Calculated properties

| Crystal | Symmetry | Method | Orbital moments (spins along c, Fe) [μB] | Orbital moments (spins along c, Rh) [μB] | Orbital moments (spins along a, Fe) [μB] | Orbital moments (spins along a, Rh) [μB] |
|---|---|---|---|---|---|---|
| FeRh4ZnAl2 | P4/mmm | r²SCAN + spin-orbit coupling | 0.056 | 0.015 | 0.052 | 0.015 |